| Compound | Space group | System | Functional | Remark | Result |
|---|---|---|---|---|---|
| MgS2 | Pa-3 | - | mTASK | - | computed smallest direct gap 3.854 eV |
| orthorhombic Zn3SSeTe | No. 44 | I-for-Se substitution (I_Se), 1 out of 5 | r2SCAN | - | lattice constant a 4.107 Å; lattice constant b 4.112 Å; lattice constant c 17.25 Å; mean distance from the doped site to its 4 nearest neighbours 2.838 Å; change in volume per atom 3.495 % |
| HfPtPb | - | (110) film, about 11 Å thick, with Si for the outermost Pb | r2SCAN | - | computed band gap 0.0 eV |
| TiNbWAl | P4mm | - | PBEsol | - | elastic constant C13 123.7 GPa; elastic constant C33 230.2 GPa; elastic constant C44 81.86 GPa; Poisson's ratio (Hill average) 0.306; longitudinal speed of sound in a polycrystal 5.482 km/s; transverse speed of sound in a polycrystal 2.897 km/s |
| tetragonal zirconium niobium silicide (Zr2NbSi2) | No. 127 | neutral Zr vacancy (V_Zr), 30-site supercell | PBEsol | - | density of states within about 0.4 eV of the Fermi level 0.571 states/eV per atom |
| SrAg8Ga4 | C2/m | neutral Ag vacancy (14-fold site), 26-atom cell | r2SCAN+SOC | - | density of states within about 0.4 eV of the Fermi level 0.300 states/eV per atom |
| WN | Pm-3m | (110) surface, 6.7 Å film | r2SCAN | - | surface energy 3.6 J/m2 |
| monoclinic scandium indium nitride (ScIn4N5) | No. 8 | (010)-oriented surface, slab thickness = 7.0 Å | HSE06 | - | computed smallest direct gap 1.663 eV |
| monoclinic iridium bismuth phosphide (IrBiP) | No. 14 | (001)-oriented surface, slab thickness = 11.7 Å | mBEEF | doubtful: it includes the strain energy of another functional's geometry | surface energy 1.2 J/m2 |
| orthorhombic barium strontium zinc phosphide (BaSrZnP2) | No. 36 | - | LDA | - | computed smallest direct gap 0.653 eV |
| L21 InPd2Tm | - | - | r2SCAN | - | density of states within about 0.4 eV of the Fermi level 1.454 states/eV per atom; spin polarisation near the Fermi level -68.20 %; largest spin moment on one atom 1.615 μB |
| tetragonal intermetallic Pu2Rh2In(100) surface | No. 127 | slab thickness = 3.7 Å | r2SCAN | - | net moment 2.2 μB/atom |
| CuC2N3 | Cmcm | Al substituting for C, 1 in 12 | HISS | - | computed widest gap near the Fermi level 1.881 eV; net spin moment of the cell 1 μB; largest spin moment on one atom 0.365 μB |
| InGa5Se5S | Cm | neutral Se vacancy (site 1 of 5), 36-atom cell, from the pure elements | HSE06+D3(BJ) | doubtful: it includes the strain energy of another functional's geometry | defect formation energy 3.5 eV |
| monoclinic barium platinum arsenide (Ba6PtAs2) | No. 12 | (010)-oriented surface, slab thickness = 6.9 Å | r2SCAN | - | density of states within about 0.2 eV of the Fermi level 0.787 states/eV per atom |
| monoclinic Cs5F4Cl(100) surface | No. 12 | slab thickness = 12.5 Å | LDA | - | computed smallest direct gap 3.735 eV |